Relaxed structures from a DFT study of Ni on P's site in free-standing monolayer phosphorene

They can include metastable forms and reference structures, such as a clean host or a free molecule. Learned potentials proposed many of the starting structures, and made any amorphous part.

A slab (NiP143, net moment 3 μB), relaxed in r2SCAN+rVV10:
144
Lattice="19.7268 0 0 0 27.5215 0 0 0 18" pbc="T T F"
P 1.659 25.61 7.826
P 18.07 25.609 7.824
P 0.001 27.054 7.829
P 4.933 2.732 7.948
P 8.22 2.75 7.911
P 11.507 2.749 7.91
P 14.795 2.733 7.944
P 9.863 4.217 7.948
P 4.933 25.627 7.895
P 8.223 25.606 7.888
P 11.504 25.607 7.887
P 14.795 25.627 7.892
P 3.289 27.097 7.883
P 6.588 27.081 7.871
P 9.864 27.076 7.865
P 13.14 27.081 7.869
P 16.44 27.097 7.879
P 0.001 4.125 8.048
P 3.276 4.187 8.002
P 6.567 4.205 7.968
P 13.159 4.205 7.967
P 16.451 4.19 7.999
P 4.932 7.302 8.037
P 8.218 7.318 8.021
P 11.509 7.318 8.02
P 14.795 7.303 8.035
P 6.569 8.779 8.043
P 9.863 8.783 8.038
P 13.158 8.78 8.042
P 4.919 21.04 8.034
P 8.214 21.02 8.018
P 11.514 21.02 8.018
P 14.809 21.041 8.033
P 1.642 21.06 8.036
P 18.086 21.06 8.035
P 0.001 22.529 7.995
P 3.286 22.522 8.013
P 6.574 22.492 7.983
P 9.864 22.481 7.974
P 13.154 22.493 7.983
P 16.442 22.522 8.011
P 1.658 2.676 8.081
P 18.068 2.678 8.077
P 1.642 7.275 8.061
P 18.086 7.274 8.06
P 0 8.743 8.068
P 3.276 8.754 8.06
P 16.451 8.754 8.059
P 1.642 11.881 8.076
P 4.928 11.886 8.072
P 8.218 11.892 8.068
P 11.509 11.892 8.068
P 14.799 11.886 8.071
P 18.085 11.881 8.075
P 0 13.35 8.082
P 3.283 13.352 8.081
P 6.571 13.356 8.078
P 9.864 13.359 8.076
P 13.156 13.356 8.077
P 16.444 13.352 8.081
P 1.642 16.472 8.085
P 4.926 16.469 8.084
P 8.217 16.466 8.08
P 11.511 16.466 8.08
P 14.802 16.469 8.083
P 18.086 16.472 8.085
P 0.001 17.94 8.076
P 3.285 17.94 8.077
P 6.572 17.933 8.075
P 9.864 17.929 8.072
P 13.156 17.933 8.074
P 16.443 17.939 8.076
Ni 0 0.406 9.845
P 9.864 0.398 9.949
P 3.314 0.385 9.99
P 6.608 0.39 9.954
P 13.121 0.39 9.952
P 16.415 0.385 9.985
P 4.963 1.827 10.004
P 14.766 1.828 10
P 8.232 1.86 9.974
P 11.496 1.86 9.973
P 0 23.445 10.048
P 6.574 23.377 10.047
P 9.864 23.362 10.039
P 13.155 23.378 10.046
P 8.226 24.83 9.998
P 11.502 24.831 9.997
P 1.642 24.915 9.956
P 4.943 24.855 10.008
P 14.786 24.856 10.006
P 18.086 24.916 9.954
P 1.681 1.81 10.132
P 18.047 1.812 10.127
P 0 4.948 10.133
P 3.304 4.966 10.104
P 6.582 4.987 10.075
P 9.864 4.99 10.058
P 13.145 4.987 10.074
P 16.423 4.966 10.102
P 1.646 6.422 10.142
P 18.081 6.422 10.141
P 4.936 6.451 10.115
P 8.222 6.456 10.095
P 11.506 6.457 10.094
P 14.792 6.451 10.113
P 6.577 9.582 10.141
P 9.864 9.585 10.138
P 13.151 9.582 10.14
P 8.22 20.245 10.126
P 11.509 20.245 10.126
P 1.641 20.264 10.139
P 4.932 20.254 10.137
P 14.796 20.254 10.136
P 18.086 20.264 10.138
P 3.28 23.413 10.079
P 16.449 23.414 10.077
P 0 9.571 10.158
P 3.287 9.573 10.154
P 16.44 9.573 10.152
P 1.643 11.041 10.162
P 4.929 11.045 10.156
P 14.799 11.045 10.155
P 18.084 11.041 10.161
P 8.219 11.052 10.152
P 11.508 11.052 10.152
P 0 14.175 10.174
P 3.285 14.175 10.173
P 6.573 14.176 10.17
P 9.864 14.176 10.169
P 13.154 14.176 10.17
P 16.442 14.175 10.172
P 1.643 15.645 10.176
P 4.929 15.644 10.174
P 8.218 15.644 10.171
P 11.51 15.644 10.171
P 14.799 15.645 10.174
P 18.085 15.645 10.176
P 0 18.792 10.158
P 3.283 18.79 10.159
P 6.573 18.78 10.156
P 9.864 18.777 10.152
P 13.155 18.78 10.155
P 16.445 18.791 10.158

A slab (NiP143, charge +1), relaxed in HSE06:
144
Lattice="19.7035 0 0 0 27.4992 0 0 0 18" pbc="T T F"
P 18.049 2.849 7.512
P 19.574 26.704 7.492
P 14.792 2.74 7.629
P 16.39 4.278 7.64
P 0.108 4.152 7.734
P 13.133 4.19 7.734
P 8.237 2.702 7.848
P 11.505 2.704 7.763
P 9.867 4.181 7.807
P 16.405 26.805 7.766
P 13.114 26.952 7.845
P 4.996 2.69 7.947
P 3.325 4.123 7.879
P 6.607 4.188 7.851
P 4.935 7.301 7.942
P 8.229 7.328 7.908
P 11.512 7.334 7.888
P 14.794 7.332 7.898
P 18.082 7.311 7.924
P 17.979 25.287 7.948
P 9.83 27.017 7.945
P 1.69 2.631 8.003
P 1.656 7.288 7.953
P 0.025 8.761 7.994
P 3.288 8.762 8.002
P 6.571 8.782 7.973
P 9.868 8.803 7.953
P 13.155 8.802 7.962
P 16.446 8.78 7.974
P 14.708 25.435 7.986
P 11.444 25.517 8.005
P 1.644 11.875 8.086
P 4.925 11.878 8.075
P 8.21 11.886 8.063
P 11.497 11.891 8.064
P 14.781 11.887 8.073
P 18.066 11.88 8.085
P 0.004 13.343 8.105
P 3.282 13.345 8.104
P 16.426 13.348 8.102
P 6.564 13.351 8.099
P 9.851 13.357 8.094
P 13.14 13.357 8.097
P 1.634 16.466 8.144
P 4.914 16.466 8.145
P 8.193 16.469 8.144
P 11.479 16.468 8.141
P 14.767 16.471 8.141
P 18.052 16.468 8.142
P 8.164 25.575 8.078
P 6.534 27.059 8.06
P 3.273 17.936 8.163
P 6.551 17.94 8.161
P 9.835 17.938 8.162
P 13.122 17.936 8.159
P 16.411 17.936 8.158
P 19.695 17.933 8.159
P 8.172 21.045 8.178
P 11.461 21.025 8.175
P 14.755 21.038 8.174
P 1.628 21.054 8.183
P 4.89 21.076 8.184
P 18.05 21.075 8.177
P 0.001 22.534 8.205
P 3.244 22.549 8.193
P 6.541 22.53 8.183
P 9.823 22.5 8.161
P 13.102 22.492 8.171
P 16.388 22.512 8.214
P 4.87 25.601 8.168
P 3.333 27.19 8.188
P 1.476 26.239 8.834
Ni 0.188 0.452 9.29
P 18.169 1.669 9.337
P 14.842 1.892 9.698
P 13.199 0.444 9.846
P 16.468 0.423 9.756
P 13.157 4.935 9.846
P 16.429 4.901 9.782
P 19.699 4.875 9.84
P 11.564 1.912 9.852
P 6.616 4.984 9.94
P 9.885 4.97 9.901
P 11.535 6.422 9.928
P 14.807 6.383 9.928
P 9.92 0.455 9.967
P 8.299 1.934 9.95
P 3.317 4.931 9.955
P 18.071 6.347 9.953
P 1.632 6.351 9.996
P 4.947 6.424 9.997
P 8.254 6.452 9.96
P 6.643 0.499 10.091
P 1.633 1.901 10.115
P 5.081 2.048 10.078
P 0.008 9.531 10.092
P 3.293 9.531 10.1
P 6.579 9.534 10.078
P 9.864 9.54 10.064
P 13.141 9.539 10.07
P 16.426 9.534 10.078
P 1.649 10.999 10.143
P 4.935 11.003 10.132
P 8.219 11.007 10.117
P 11.502 11.013 10.118
P 14.786 11.004 10.126
P 18.069 10.998 10.14
P 11.465 24.843 10.14
P 14.727 24.838 10.14
P 18.035 24.829 10.131
P 3.429 0.628 10.209
P 3.279 14.143 10.193
P 6.562 14.141 10.19
P 9.845 14.145 10.186
P 13.131 14.149 10.188
P 16.415 14.149 10.191
P 19.699 14.147 10.193
P 1.638 15.614 10.21
P 4.921 15.613 10.211
P 8.201 15.614 10.21
P 11.486 15.616 10.207
P 14.773 15.617 10.207
P 18.058 15.615 10.207
P 3.269 18.744 10.247
P 9.826 18.742 10.247
P 13.116 18.739 10.245
P 16.406 18.75 10.241
P 19.688 18.746 10.241
P 6.542 18.753 10.244
P 18.049 20.215 10.247
P 9.829 23.368 10.221
P 13.093 23.36 10.228
P 8.193 24.846 10.191
P 1.627 20.213 10.254
P 4.9 20.225 10.254
P 8.187 20.219 10.254
P 11.471 20.209 10.256
P 14.757 20.21 10.252
P 19.651 23.335 10.287
P 3.269 23.356 10.274
P 6.553 23.369 10.255
P 16.372 23.374 10.272
P 4.903 24.841 10.267
P 1.6 24.77 10.508

A slab (NiP143, charge +1), relaxed in HSE06:
144
Lattice="19.7035 0 0 0 27.4992 0 0 0 18" pbc="T T F"
P 1.633 2.709 7.849
P 18.071 2.709 7.848
P 0 4.189 7.834
P 0 26.949 7.763
P 3.3 4.156 7.933
P 16.404 4.157 7.932
P 3.274 27.033 7.933
P 16.43 27.032 7.932
P 4.924 2.668 7.97
P 8.21 2.666 8.01
P 11.493 2.666 8.009
P 14.781 2.668 7.969
P 6.571 4.139 7.989
P 9.852 4.14 8.004
P 13.132 4.139 7.988
P 1.644 7.284 8.019
P 4.923 7.274 8.028
P 8.209 7.27 8.032
P 11.495 7.27 8.031
P 14.781 7.274 8.026
P 18.06 7.284 8.018
P 0 8.747 8.042
P 3.286 8.749 8.046
P 6.568 8.741 8.049
P 9.852 8.741 8.048
P 13.136 8.741 8.048
P 16.418 8.749 8.045
P 1.646 25.561 8.048
P 4.939 25.58 8.045
P 14.765 25.58 8.043
P 18.058 25.56 8.046
P 6.563 27.073 8.029
P 9.852 27.084 8.05
P 13.141 27.073 8.028
P 1.643 11.87 8.084
P 4.927 11.869 8.083
P 8.21 11.869 8.081
P 11.494 11.869 8.08
P 14.777 11.869 8.082
P 18.061 11.87 8.084
P 0 13.337 8.091
P 3.285 13.338 8.091
P 6.568 13.339 8.091
P 9.852 13.339 8.09
P 13.135 13.339 8.09
P 16.419 13.338 8.09
P 1.644 16.471 8.097
P 4.928 16.472 8.101
P 8.21 16.475 8.104
P 11.494 16.475 8.103
P 14.776 16.472 8.1
P 18.061 16.471 8.097
P 0 17.937 8.108
P 3.285 17.94 8.109
P 6.567 17.944 8.111
P 9.852 17.945 8.114
P 13.137 17.944 8.11
P 16.419 17.94 8.108
P 1.643 21.088 8.113
P 4.917 21.084 8.126
P 8.207 21.062 8.124
P 11.497 21.062 8.124
P 14.786 21.084 8.125
P 18.061 21.088 8.113
P 6.571 22.539 8.127
P 9.852 22.529 8.119
P 13.133 22.539 8.126
P 8.213 25.61 8.07
P 11.491 25.61 8.07
P 0 22.548 8.164
P 3.278 22.558 8.162
P 16.426 22.558 8.161
Ni 0 0.366 9.759
P 1.546 1.877 9.911
P 18.157 1.877 9.909
P 0 4.914 9.947
P 3.201 0.408 9.993
P 16.503 0.408 9.991
P 3.276 4.927 10.029
P 16.428 4.928 10.028
P 6.536 0.41 10.1
P 9.852 0.414 10.123
P 13.169 0.41 10.099
P 4.878 1.878 10.06
P 8.194 1.882 10.101
P 11.51 1.882 10.101
P 14.827 1.878 10.058
P 6.562 4.947 10.073
P 13.142 4.947 10.072
P 9.852 4.953 10.085
P 1.63 6.387 10.07
P 4.912 6.406 10.089
P 8.205 6.419 10.098
P 11.499 6.419 10.098
P 14.792 6.406 10.087
P 18.073 6.387 10.07
P 6.568 9.548 10.134
P 9.852 9.548 10.132
P 13.136 9.548 10.133
P 0 9.551 10.128
P 3.284 9.551 10.133
P 16.42 9.551 10.132
P 8.21 11.019 10.149
P 11.494 11.019 10.148
P 1.642 11.019 10.151
P 4.927 11.02 10.151
P 14.777 11.02 10.15
P 18.062 11.019 10.15
P 0 14.163 10.169
P 3.285 14.163 10.169
P 6.569 14.162 10.169
P 9.852 14.163 10.168
P 13.136 14.162 10.168
P 16.419 14.163 10.168
P 1.642 15.631 10.169
P 4.927 15.632 10.173
P 8.21 15.633 10.175
P 11.494 15.633 10.174
P 14.777 15.632 10.171
P 18.061 15.631 10.168
P 0 18.766 10.184
P 3.283 18.764 10.187
P 6.564 18.764 10.191
P 9.852 18.762 10.196
P 13.14 18.764 10.19
P 16.421 18.764 10.186
P 1.641 20.231 10.184
P 4.923 20.236 10.197
P 8.209 20.233 10.199
P 11.495 20.233 10.199
P 14.781 20.236 10.195
P 18.062 20.231 10.183
P 0 23.371 10.237
P 3.285 23.39 10.234
P 6.566 23.377 10.199
P 9.852 23.366 10.192
P 13.138 23.377 10.198
P 16.418 23.39 10.233
P 1.624 24.848 10.178
P 8.213 24.842 10.169
P 11.491 24.842 10.169
P 18.079 24.848 10.177
P 4.93 24.859 10.163
P 14.774 24.859 10.161

A slab (NiP143, net moment 1 μB), relaxed in HSE06:
144
Lattice="19.7035 0 0 0 27.4992 0 0 0 18" pbc="T T F"
P 19.57 26.82 7.555
P 16.397 26.921 7.816
P 11.519 2.717 7.91
P 14.818 2.722 7.867
P 18.077 2.72 7.886
P 9.878 4.189 7.947
P 13.166 4.18 7.924
P 16.449 4.211 7.918
P 17.966 25.363 7.881
P 14.711 25.504 7.913
P 13.103 27.013 7.876
P 8.235 2.722 7.962
P 0.059 4.136 8.003
P 3.305 4.156 8.044
P 6.6 4.201 7.987
P 1.657 7.27 8.045
P 4.94 7.292 8.027
P 8.231 7.31 7.998
P 11.516 7.308 7.985
P 14.797 7.298 7.996
P 18.081 7.281 8.021
P 0.021 8.745 8.042
P 3.289 8.749 8.046
P 6.578 8.768 8.024
P 9.873 8.779 8.009
P 13.16 8.774 8.013
P 16.445 8.757 8.025
P 4.927 11.87 8.049
P 8.213 11.877 8.04
P 11.5 11.881 8.039
P 14.784 11.876 8.043
P 9.854 13.347 8.047
P 13.108 22.481 8.046
P 8.155 25.603 8.046
P 11.443 25.561 7.961
P 9.819 27.051 7.962
P 1.684 2.659 8.147
P 4.974 2.72 8.071
P 1.644 11.867 8.056
P 18.066 11.871 8.051
P 0.004 13.338 8.061
P 3.284 13.338 8.059
P 6.567 13.341 8.052
P 13.143 13.348 8.05
P 16.427 13.343 8.057
P 1.632 16.454 8.065
P 4.914 16.454 8.061
P 8.196 16.458 8.058
P 11.483 16.459 8.059
P 14.769 16.459 8.062
P 18.052 16.456 8.064
P 3.272 17.923 8.07
P 6.552 17.927 8.062
P 9.838 17.927 8.064
P 13.125 17.927 8.068
P 16.411 17.927 8.067
P 19.694 17.923 8.072
P 1.628 21.044 8.077
P 8.173 21.039 8.066
P 11.462 21.017 8.063
P 14.759 21.021 8.076
P 4.892 21.068 8.075
P 18.051 21.058 8.07
P 0 22.525 8.098
P 3.244 22.539 8.101
P 6.542 22.525 8.083
P 9.825 22.495 8.052
P 16.389 22.501 8.08
P 4.86 25.617 8.143
P 6.52 27.081 8.079
P 3.315 27.202 8.227
P 1.478 26.187 8.802
Ni 0.124 0.334 9.53
P 16.461 0.324 9.86
P 13.17 0.383 9.93
P 18.125 1.732 9.868
P 14.84 1.806 9.905
P 9.902 0.415 10.018
P 8.288 1.898 10.04
P 11.551 1.867 9.974
P 9.884 4.99 10.033
P 13.162 4.967 10.017
P 16.433 4.951 10.023
P 11.531 6.446 10.046
P 14.728 24.827 10.045
P 18.037 24.822 10.045
P 6.631 0.463 10.136
P 0.003 4.947 10.081
P 3.318 4.987 10.109
P 6.612 5.01 10.068
P 1.645 6.426 10.116
P 14.801 6.433 10.056
P 18.071 6.424 10.085
P 4.956 6.465 10.1
P 8.255 6.473 10.066
P 0.008 9.563 10.121
P 3.294 9.567 10.124
P 6.582 9.572 10.107
P 9.867 9.574 10.096
P 13.146 9.571 10.099
P 16.429 9.564 10.108
P 1.649 11.034 10.129
P 4.936 11.038 10.122
P 8.223 11.042 10.112
P 11.507 11.044 10.11
P 14.789 11.037 10.114
P 18.07 11.033 10.123
P 3.281 14.157 10.138
P 6.564 14.157 10.132
P 9.847 14.161 10.128
P 13.133 14.161 10.131
P 16.416 14.159 10.137
P 19.7 14.157 10.14
P 1.638 15.626 10.14
P 4.922 15.626 10.136
P 8.204 15.629 10.133
P 11.489 15.63 10.133
P 14.775 15.63 10.137
P 18.058 15.627 10.139
P 3.27 18.743 10.148
P 9.828 18.742 10.143
P 13.115 18.739 10.149
P 16.408 18.748 10.144
P 19.687 18.745 10.149
P 6.545 18.75 10.139
P 1.627 20.209 10.149
P 4.903 20.219 10.145
P 8.189 20.216 10.143
P 11.472 20.211 10.145
P 18.049 20.217 10.144
P 9.833 23.336 10.121
P 13.105 23.34 10.107
P 16.372 23.361 10.145
P 8.194 24.809 10.134
P 11.468 24.811 10.069
P 1.641 1.844 10.225
P 5.065 2.001 10.177
P 14.757 20.21 10.154
P 3.273 23.302 10.195
P 6.555 23.332 10.167
P 19.629 23.296 10.188
P 4.901 24.796 10.218
P 3.417 0.572 10.274
P 1.595 24.699 10.445

A slab (NiP143, net moment 1 μB), relaxed in HSE06:
144
Lattice="19.7035 0 0 0 27.4992 0 0 0 18" pbc="T T F"
P 8.216 2.735 7.84
P 11.488 2.735 7.841
P 9.852 27.037 7.848
P 1.675 2.658 7.939
P 4.943 2.715 7.865
P 14.761 2.716 7.865
P 18.027 2.659 7.94
P 0 4.089 7.922
P 3.283 4.17 7.9
P 6.57 4.199 7.883
P 9.852 4.21 7.873
P 13.133 4.199 7.885
P 16.42 4.172 7.901
P 1.643 25.631 7.925
P 4.935 25.57 7.911
P 8.215 25.564 7.897
P 11.49 25.565 7.897
P 14.77 25.571 7.911
P 18.062 25.632 7.926
P 6.58 27.04 7.855
P 13.125 27.041 7.855
P 0.001 27.081 7.897
P 3.309 27.063 7.89
P 16.397 27.065 7.891
P 1.639 7.27 8.01
P 4.923 7.296 7.988
P 8.208 7.315 7.97
P 11.495 7.315 7.971
P 14.78 7.296 7.989
P 18.064 7.27 8.011
P 0 8.737 8.036
P 3.271 8.75 8.03
P 16.432 8.75 8.03
P 6.558 8.774 8.013
P 9.852 8.784 8.007
P 13.145 8.775 8.014
P 4.908 21.047 8.048
P 8.204 21.012 8.031
P 11.5 21.012 8.031
P 14.796 21.047 8.049
P 1.638 21.067 8.05
P 18.066 21.067 8.05
P 6.57 22.491 8.008
P 9.852 22.475 7.994
P 13.135 22.492 8.008
P 1.64 11.869 8.072
P 4.923 11.873 8.067
P 8.208 11.878 8.063
P 11.495 11.878 8.064
P 14.781 11.873 8.068
P 18.063 11.869 8.073
P 0 13.337 8.083
P 3.28 13.339 8.08
P 6.564 13.343 8.077
P 9.852 13.346 8.075
P 13.14 13.343 8.078
P 16.424 13.339 8.081
P 1.641 16.459 8.082
P 4.922 16.456 8.081
P 8.207 16.455 8.079
P 11.497 16.455 8.079
P 14.782 16.456 8.081
P 18.064 16.459 8.082
P 0 17.927 8.08
P 3.282 17.927 8.077
P 6.564 17.924 8.073
P 9.852 17.921 8.073
P 13.14 17.924 8.074
P 16.422 17.927 8.078
P 0 22.537 8.057
P 3.278 22.532 8.053
P 16.426 22.532 8.053
Ni -0.001 0.384 9.937
P 6.608 0.406 9.912
P 9.852 0.407 9.905
P 13.096 0.406 9.913
P 4.987 1.873 9.932
P 8.229 1.877 9.902
P 11.475 1.877 9.903
P 14.717 1.873 9.932
P 3.365 0.403 9.969
P 16.34 0.404 9.971
P 1.693 1.779 9.979
P 18.009 1.782 9.981
P 0 4.894 10.002
P 3.298 4.928 9.997
P 16.404 4.928 9.998
P 6.578 4.961 9.985
P 9.852 4.97 9.976
P 13.126 4.962 9.986
P 4.926 6.416 10.041
P 8.211 6.437 10.023
P 11.492 6.437 10.023
P 14.777 6.417 10.042
P 9.852 23.348 10.049
P 4.95 24.846 10.026
P 8.218 24.822 10.006
P 11.486 24.823 10.006
P 14.755 24.848 10.026
P 1.639 24.883 10.03
P 18.066 24.884 10.031
P 1.637 6.373 10.061
P 18.066 6.373 10.061
P 0 9.545 10.12
P 3.283 9.548 10.117
P 16.421 9.548 10.117
P 6.568 9.555 10.107
P 9.852 9.558 10.102
P 13.136 9.555 10.107
P 1.64 11.016 10.139
P 4.923 11.021 10.133
P 8.208 11.027 10.129
P 11.495 11.027 10.129
P 14.781 11.021 10.134
P 18.064 11.016 10.139
P 0 18.776 10.147
P 3.28 18.773 10.146
P 6.563 18.765 10.143
P 9.852 18.76 10.143
P 13.141 18.766 10.143
P 16.424 18.773 10.147
P 1.641 20.244 10.129
P 4.924 20.24 10.132
P 8.21 20.231 10.123
P 11.495 20.231 10.124
P 14.781 20.24 10.133
P 18.064 20.244 10.13
P 0 23.414 10.11
P 3.286 23.402 10.111
P 6.575 23.358 10.065
P 13.13 23.359 10.065
P 16.419 23.403 10.111
P 0 14.162 10.16
P 3.282 14.162 10.159
P 6.566 14.162 10.157
P 9.852 14.163 10.155
P 13.138 14.162 10.157
P 16.422 14.162 10.159
P 1.641 15.632 10.158
P 4.924 15.632 10.158
P 8.208 15.633 10.156
P 11.496 15.633 10.157
P 14.78 15.632 10.158
P 18.063 15.632 10.158

A slab (NiP143, net moment 3 μB), relaxed in HSE06:
144
Lattice="19.7035 0 0 0 27.4992 0 0 0 18" pbc="T T F"
P 1.663 25.591 7.792
P 18.041 25.59 7.789
P 0 27.022 7.838
P 9.852 27.051 7.846
P 13.121 27.058 7.85
P 8.212 2.762 7.916
P 11.492 2.761 7.916
P 4.924 25.61 7.873
P 8.214 25.58 7.865
P 11.49 25.581 7.865
P 14.779 25.61 7.872
P 3.286 27.083 7.878
P 6.582 27.057 7.85
P 16.418 27.082 7.875
P 4.928 2.743 7.956
P 14.777 2.743 7.956
P 3.271 4.195 8.027
P 6.56 4.214 7.99
P 9.852 4.229 7.97
P 13.144 4.214 7.99
P 16.433 4.197 8.027
P 1.642 21.025 8.02
P 4.915 21.008 8.022
P 8.205 20.989 8.011
P 11.499 20.989 8.01
P 14.788 21.008 8.021
P 18.062 21.025 8.019
P 9.852 22.45 7.958
P 0 22.49 7.966
P 3.284 22.487 7.99
P 6.567 22.461 7.965
P 13.136 22.461 7.964
P 16.42 22.487 7.989
P 1.664 2.68 8.111
P 18.041 2.681 8.11
P 0.001 4.119 8.086
P 1.641 7.272 8.107
P 4.928 7.303 8.083
P 8.209 7.319 8.07
P 11.495 7.319 8.069
P 14.775 7.303 8.082
P 18.064 7.272 8.106
P 0 8.739 8.117
P 3.273 8.751 8.111
P 6.563 8.779 8.099
P 9.852 8.784 8.097
P 13.141 8.78 8.099
P 16.432 8.751 8.11
P 1.641 11.866 8.13
P 4.924 11.871 8.13
P 8.21 11.877 8.131
P 11.494 11.876 8.131
P 14.78 11.871 8.13
P 18.063 11.866 8.13
P 0 13.332 8.131
P 3.281 13.335 8.132
P 6.565 13.339 8.134
P 9.852 13.343 8.134
P 13.139 13.339 8.134
P 16.424 13.335 8.132
P 1.641 16.444 8.112
P 4.922 16.441 8.114
P 8.208 16.437 8.115
P 11.496 16.437 8.115
P 14.782 16.441 8.114
P 18.063 16.444 8.111
P 0 17.91 8.089
P 3.282 17.909 8.092
P 6.566 17.904 8.093
P 9.852 17.9 8.093
P 13.138 17.904 8.092
P 16.422 17.909 8.091
Ni -0.001 0.373 9.913
P 6.608 0.379 9.925
P 9.852 0.387 9.921
P 13.096 0.378 9.924
P 1.643 24.88 9.903
P 18.06 24.88 9.901
P 3.325 0.379 9.98
P 16.379 0.378 9.978
P 4.968 1.815 9.991
P 8.226 1.85 9.957
P 11.478 1.849 9.956
P 14.736 1.815 9.99
P 9.852 23.339 10.007
P 0 23.417 9.999
P 3.278 23.385 10.041
P 6.566 23.353 10.013
P 13.138 23.353 10.011
P 16.426 23.385 10.039
P 4.936 24.829 9.971
P 8.215 24.806 9.963
P 11.489 24.806 9.962
P 14.768 24.829 9.97
P 3.303 4.959 10.124
P 6.575 4.977 10.093
P 9.852 4.979 10.076
P 13.13 4.977 10.093
P 16.401 4.958 10.123
P 4.932 6.441 10.143
P 8.213 6.445 10.126
P 11.492 6.445 10.125
P 14.772 6.441 10.142
P 1.639 20.249 10.117
P 4.926 20.24 10.12
P 8.209 20.233 10.114
P 11.495 20.233 10.113
P 14.778 20.24 10.119
P 18.065 20.249 10.116
P 1.716 1.821 10.153
P 17.988 1.821 10.153
P 0 4.942 10.16
P 1.645 6.413 10.172
P 18.058 6.412 10.171
P 0 9.559 10.198
P 3.283 9.563 10.195
P 6.569 9.572 10.189
P 9.852 9.574 10.188
P 13.136 9.572 10.188
P 16.421 9.562 10.194
P 1.64 11.029 10.205
P 4.922 11.034 10.203
P 8.209 11.042 10.204
P 11.495 11.042 10.204
P 14.782 11.034 10.203
P 18.064 11.029 10.204
P 0 14.167 10.206
P 3.281 14.168 10.207
P 6.565 14.168 10.21
P 9.852 14.169 10.211
P 13.139 14.168 10.21
P 16.423 14.168 10.207
P 1.64 15.637 10.198
P 4.922 15.636 10.2
P 8.208 15.636 10.202
P 11.496 15.636 10.202
P 14.782 15.637 10.2
P 18.064 15.637 10.197
P 0 18.779 10.151
P 3.279 18.778 10.153
P 6.565 18.768 10.155
P 9.852 18.765 10.153
P 13.14 18.768 10.154
P 16.425 18.778 10.152

A slab (NiP143, charge -1), relaxed in r2SCAN+rVV10:
144
Lattice="19.7268 0 0 0 27.5215 0 0 0 18" pbc="T T F"
P 19.532 26.873 7.525
P 16.412 26.917 7.794
P 14.846 2.759 7.921
P 17.978 25.347 7.858
P 14.719 25.518 7.938
P 13.12 27.033 7.917
P 11.537 2.74 7.987
P 18.101 2.748 7.954
P 9.884 4.203 8.046
P 13.183 4.206 8.013
P 16.474 4.252 8.002
P 11.459 25.584 8.018
P 9.843 27.077 8.032
P 8.244 2.731 8.06
P 0.079 4.133 8.132
P 6.591 4.193 8.102
P 4.941 7.292 8.142
P 8.236 7.321 8.117
P 11.526 7.327 8.1
P 14.81 7.317 8.107
P 18.102 7.29 8.128
P 6.578 8.775 8.15
P 9.879 8.793 8.136
P 13.172 8.793 8.136
P 16.465 8.77 8.143
P 18.082 21.082 8.147
P 9.839 22.496 8.129
P 13.124 22.473 8.109
P 16.4 22.503 8.12
P 0.004 22.563 8.148
P 8.18 25.631 8.113
P 6.555 27.116 8.147
P 4.977 2.699 8.2
P 3.275 4.094 8.169
P 1.656 7.268 8.16
P 3.288 8.749 8.171
P 0.023 8.751 8.164
P 1.645 11.88 8.184
P 4.929 11.883 8.182
P 8.219 11.891 8.175
P 11.51 11.898 8.174
P 14.8 11.893 8.173
P 18.088 11.884 8.178
P 0.004 13.352 8.192
P 3.285 13.351 8.194
P 6.57 13.355 8.189
P 9.861 13.363 8.185
P 13.156 13.364 8.185
P 16.446 13.357 8.188
P 1.633 16.474 8.192
P 4.916 16.471 8.191
P 8.2 16.471 8.192
P 11.494 16.468 8.19
P 14.789 16.473 8.19
P 18.076 16.473 8.189
P 3.275 17.943 8.187
P 6.556 17.942 8.183
P 9.847 17.936 8.187
P 13.139 17.937 8.189
P 16.432 17.943 8.179
P 19.718 17.944 8.184
P 8.178 21.049 8.161
P 11.474 21.014 8.156
P 14.778 21.014 8.162
P 1.633 21.08 8.164
P 4.89 21.1 8.17
P 6.552 22.543 8.161
P 3.246 22.581 8.172
P 4.882 25.672 8.19
P 3.33 27.246 8.267
P 1.628 2.58 8.376
P 1.461 26.257 8.741
Ni 0.277 0.486 9.314
P 16.529 0.307 9.84
P 18.221 1.687 9.889
P 14.909 1.786 9.942
P 13.218 0.386 9.978
P 11.594 1.866 10.049
P 9.94 0.417 10.099
P 8.314 1.889 10.142
P 9.896 4.993 10.148
P 13.179 4.972 10.125
P 16.45 4.956 10.13
P 11.491 24.828 10.136
P 14.752 24.851 10.087
P 18.046 24.89 10.053
P 6.664 0.443 10.228
P 19.716 4.945 10.222
P 3.315 4.964 10.228
P 6.615 5.005 10.191
P 1.646 6.413 10.241
P 11.544 6.449 10.166
P 14.817 6.44 10.174
P 18.087 6.432 10.205
P 4.95 6.451 10.22
P 8.259 6.471 10.19
P 6.584 9.575 10.247
P 9.876 9.583 10.237
P 13.16 9.581 10.237
P 16.447 9.57 10.243
P 18.073 20.266 10.245
P 6.556 23.372 10.246
P 9.851 23.359 10.2
P 13.133 23.362 10.168
P 16.405 23.399 10.184
P 19.662 23.393 10.23
P 8.212 24.832 10.21
P 5.072 1.952 10.304
P 0.006 9.565 10.259
P 3.295 9.568 10.263
P 1.649 11.036 10.268
P 4.936 11.041 10.264
P 8.226 11.048 10.256
P 14.807 11.046 10.253
P 18.091 11.038 10.26
P 11.517 11.055 10.254
P 3.281 14.176 10.283
P 6.567 14.175 10.28
P 9.855 14.178 10.277
P 13.149 14.18 10.278
P 16.438 14.178 10.28
P 19.723 14.176 10.283
P 1.638 15.647 10.282
P 4.923 15.646 10.281
P 8.208 15.647 10.28
P 11.501 15.647 10.279
P 14.794 15.65 10.28
P 18.08 15.649 10.28
P 3.269 18.787 10.269
P 6.544 18.788 10.264
P 9.837 18.769 10.272
P 13.132 18.762 10.276
P 16.437 18.786 10.261
P 19.712 18.792 10.265
P 8.197 20.246 10.257
P 11.486 20.234 10.26
P 14.775 20.238 10.264
P 1.628 20.26 10.256
P 4.905 20.262 10.259
P 3.249 23.396 10.262
P 4.911 24.851 10.275
P 3.415 0.529 10.366
P 1.637 1.801 10.475
P 1.583 24.836 10.45
